First-principles data

Formula; Symmetry; Case; Method; Result
NiCo₂Si₆; Immm, No. 71; under uniaxial strain of +1.5% in the [001] direction; MACE-MPA-0 (machine-learned potential); "energy relative to the unstrained cell 1.809 meV/atom; uniaxial stress, positive in tension 2.946 GPa"
antiperovskite ZnCNi₃; -; (001) in-plane biaxial strain of +3%; GGA-PBE; "density 7.551 g/cm³; mean distance to the nearest neighbour 2.052 Å; shortest distance from Zn to its first shell of neighbours 2.681 Å; longest distance from Zn to its first shell of neighbours 2.745 Å"
Pb₂TeS; R3̄m, No. 166; -; DFT-LDA; formation energy -0.53 eV/atom
Ni₃PtGe₂Si₂; Pm, No. 6; -; r²SCAN; volume 13.4 Å³/atom